First-principles data

* (110)-oriented tetragonal TlCsClI surface (P4mm), t_film = 3.5 Å: DFT-PBE surface energy σ 0.09 J/m^2
* monoclinic GaIn₂YN₄ (Cm), Ga_Y (q = 0) center, vs. pure elements, 32 atoms/cell: DFT-PBE ΔE_f 2.14 eV
* cubic perovskite BaRuO3 (Pm-3m): MACE-MPA-0 (machine-learned potential) incompressibility 158 GPa
* Bi4S3Se3 (C2/m), sheet, 2 layers: PBE+D3(BJ) computed band gap 0.53 eV
* rhombohedral titanium carbide (TiC) (R-3m), V_C (q = 0) center, (111)-oriented, in-plane biaxial strain of +3%, supercell size 32 atoms: vdW-DF electronic density of states near the Fermi level (within about 0.4 eV) 0.241 states/eV per atom
* (010)-oriented orthorhombic NiCoSi₂ surface (Pmc2₁), t_film = 11.5 Å: DFT-PBEsol electronic density of states near the Fermi level (within about 0.2 eV) 0.489 states/eV per atom
* (001)-oriented A15 tantalum surface, t_film = 3.3 Å: PBE+rVV10L electronic density of states near the Fermi level (within about 0.2 eV) 1.878 states/eV per atom
* (100)-oriented monoclinic Na₅Cl₃Br₂ surface (C2/m), t_film = 4.5 Å: DFT-PBEsol ionization energy 6.53 eV
* (0001)-oriented hexagonal close-packed nickel surface, t_film = 14.1 Å: DFT-PBE net magnetic moment μ 0.63 Bohr magnetons per atom
* tetragonal CuBiSeO (P4/nmm): DFT (LDA) (remark: doubtful: it includes the strain energy of another functional's geometry) ΔH_f -0.77 eV per atom
* WMoSe2Te2 (P-6m2): DFT-PBEsol computed largest energy gap near the Fermi level 0.763 eV, computed E_LUMO − E_HOMO 0.763 eV
* orthorhombic Zr₂MgO₅ (Cmcm): DFT-PBEsol mean atomic volume 13.3 A^3/atom
* titanium monosulfide (TiS), (11-20) thin film, thickness ≈ 8 Å: DFT-r2SCAN electronic density of states near the Fermi level (within about 0.2 eV) 0.666 states/eV per atom
* MoSeS (P-3m1), sheet, 4 layers: PET-MAD-S 1.6+D3(BJ) (machine-learned potential) cleavage energy E_cl 0.48 J/m^2
* tetragonal AlIn₂P₂Sb (I4mm): DFT-r2SCAN mean atomic volume 23.2 A^3/atom
* (11-20)-oriented rhombohedral Al₃GaInAs₅ surface (R3m), t_film = 4.1 Å: DFT (LDA) ionization energy 5.65 eV